First-principles data

When AlBaAs2O8 (space group P-3m1, trigonal) is calculated with DFT-HSE06, the heat of formation is -1.84 eV per atom.

We ran BLYP on Mg6CdZnS8 (space group P4/mmm) (remark: doubtful: it includes the strain energy of another functional's geometry) and found that its heat of formation is -1.30 eV per atom.

When MgVN2 (space group R-3m) is calculated with MACE-MPA-0 (machine-learned potential), the heat of formation is -1.01 eV per atom.

We ran DFT-HSE06 on TlLi2AsI6 (space group R-3, rhombohedral) and found that its heat of formation is -0.82 eV per atom.

We ran DFT-PBEsol on CaKCsBrI3 (space group Imm2, orthorhombic) and found that its heat of formation is -1.80 eV per atom.

When In4Ag2Zr (space group P4/mmm, tetragonal) is calculated with DFT-PBEsol, the heat of formation is -0.18 eV per atom.

When Sc3LaN4 (space group P4/mmm, tetragonal) is calculated with PET-OMAD-S (machine-learned potential), the heat of formation is -1.62 eV per atom.

We ran TM on Ag5Pt (space group P-62m, hexagonal) and found that its heat of formation is 0.01 eV per atom.

When BeCs4As2 (space group R-3m, rhombohedral) is calculated with DFT-r2SCAN, the heat of formation is -0.57 eV per atom.

When InRb2CsBr4 (space group P2/m, monoclinic) is calculated with r2SCAN+rVV10 (remark: doubtful: it includes the strain energy of another functional's geometry), the heat of formation is -1.80 eV per atom.

We ran DFT-PBEsol on GaW4GeC2 (space group P-6m2, hexagonal) and found that its heat of formation is 0.05 eV per atom.

We ran DFT-r2SCAN on Ca2H3Br (space group P-3m1) and found that its heat of formation is -1.12 eV per atom.

When Cu2Rb3I5 (space group Immm, orthorhombic) is calculated with DFT-HSE06, the heat of formation is -1.15 eV per atom.

We ran DFT (LDA) on Pd2Au3 (space group I4/mmm, tetragonal) (remark: doubtful: it includes the strain energy of another functional's geometry) and found that its heat of formation is -0.06 eV per atom.

We ran optPBE-vdW on Ag4LuLa3O4 (space group I4mm, tetragonal) and found that its heat of formation is -2.14 eV per atom.

We ran r2SCAN+rVV10 on Co2ZrAs2 (space group I4/mmm, tetragonal) and found that its heat of formation is -0.50 eV per atom.